* TiAg3 (space group P4/nmm): LAK (remark: doubtful: it includes the strain energy of another functional's geometry) enthalpy of formation 0.05 eV atom⁻¹
* Hf-Au compound Hf3Au5 (space group P4/mmm): PET-OMat-S (machine-learned potential) enthalpy of formation -0.55 eV atom⁻¹
* Ru2Sr2CP2 (space group C2/m): DFT-PBEsol enthalpy of formation -0.70 eV atom⁻¹
* Mo-Pt compound Mo6Pt7 (space group R-3m): OFR2 (remark: doubtful: it includes the strain energy of another functional's geometry) enthalpy of formation 0.02 eV atom⁻¹
* Nb2SnTe6 (niobium tin telluride) (space group C2/m): r²SCAN+rVV10 enthalpy of formation -0.40 eV atom⁻¹
* Sr2PdH4 (strontium palladium hydride) (space group I4/mmm): DFT (LDA) enthalpy of formation -0.66 eV atom⁻¹
* Rb2TaSBr5 (space group I4mm): PET-OMAD-S (machine-learned potential) enthalpy of formation -1.42 eV atom⁻¹
* Au-Zn-Al compound Au4Zn2Al (space group I4/mmm): DFT (LDA) (remark: doubtful: it includes the strain energy of another functional's geometry) enthalpy of formation -0.24 eV atom⁻¹
* HgCd6S3Te4 (space group R3m): DFT-PBEsol enthalpy of formation -0.40 eV atom⁻¹
* K4ThS4 (space group C2/m): DFT (LDA) (remark: doubtful: it includes the strain energy of another functional's geometry) enthalpy of formation -1.55 eV atom⁻¹
* scandium monosilicate (space group Pnma): DFT-r2SCAN enthalpy of formation -3.55 eV atom⁻¹
* Ca4Zr3O10 (calcium zirconium oxide) (space group I4/mmm): DFT-r2SCAN enthalpy of formation -3.42 eV atom⁻¹
* TiCs2F2Br4 (space group C2/m): DFT-PBEsol enthalpy of formation -2.25 eV atom⁻¹
* SrWF6 (strontium tungsten fluoride) (space group Fm-3m): DFT-r2SCAN enthalpy of formation -3.06 eV atom⁻¹
* Mg6Cd2S5Te3 (space group P3m1): PET-MAD-S 1.6 (machine-learned potential) enthalpy of formation -1.22 eV atom⁻¹
* Co8Fe4Si3Ge (space group Pm-3m): SevenNet-0 (machine-learned potential) enthalpy of formation -0.36 eV atom⁻¹
* C4H12CdI2N4S4 (space group Fdd2): r²SCAN+D3(BJ) (remark: doubtful: it includes the strain energy of another functional's geometry) enthalpy of formation -0.26 eV atom⁻¹
* TiGe (titanium germanide) (space group P2_13): DFT-PBEsol enthalpy of formation -0.53 eV atom⁻¹
* Sn6AuAg2Ni3Pd3 (space group R3): TM (remark: doubtful: it includes the strain energy of another functional's geometry) enthalpy of formation -0.34 eV atom⁻¹
* Cd2GeSe4 (space group Aem2): MACE-MPA-0 (machine-learned potential) enthalpy of formation -0.41 eV atom⁻¹
* Ba2PtPdSi4 (space group Amm2): MS-B86bl (remark: doubtful: it includes the strain energy of another functional's geometry) enthalpy of formation -0.63 eV atom⁻¹
* C4H6Cl10Si4 (space group P-1): PET-OMat-S+D3(BJ) (machine-learned potential) enthalpy of formation -0.91 eV atom⁻¹
* Co-Pt-Ni-Al compound CoPtNi2Al4 (space group I4mm): DFT-PBEsol enthalpy of formation -0.71 eV atom⁻¹
* V3C (vanadium carbide) (space group Pnma): PET-OMAD-S (machine-learned potential) (remark: doubtful: it relaxed to a cell whose proportions differ from the given one's by over 8%) enthalpy of formation -0.40 eV atom⁻¹